Simulation summary

Fe7Pt2Pd5 (space group P4/mmm) (on the lattice of Fe7Pt2Ni5) was studied in DFT (r2SCAN), where its calculated band gap equals 0.0 eV.